With HSE06, we obtain for Zr on Hf's site next to interstitial Cu in monoclinic HfO2 in P21/c (charge 0, spin 1/2, about C1 symmetry, nucleus: Hf with 7 O at 2.04 to 2.28 Å, 3.45 Å from the atom with the most spin) (remark: hardly checked against measurements for such a metal; this charge is never the stable one; the isotropic part lacks core polarization) a hafnium-177 hyperfine interaction tensor eigenvalue closest to zero of 36.9 MHz, a ¹⁷⁷Hf principal hyperfine coupling constant (middle by magnitude) of 37.7 MHz and a ¹⁷⁷Hf HFC principal value Aii (greatest in magnitude) of 40.6 MHz.